Calculated properties

Within GGA-PBEsol, a Co(Ru) center in Al2 B1 La1 Ru2 (P4/mmm, tetragonal) (1/8 substitution) (remark: doubtful: it includes the strain energy of another functional's geometry) is found to have a ΔE_sub of 0.54 eV.